Simulation summary

Task: estimate the HSE06 on r²SCAN geometries result for an In atom (bonded to 6 O at 2.05 to 2.41 Å) in amorphous InGaZnO4 of low density (5.24 g/cm³) (defect-free, quenched sample 3) (remark: such values missed their lab check, which had only other elements; a learned potential made the glass).
Answer: quadrupole coupling C_Q of ¹¹⁵In 252 MHz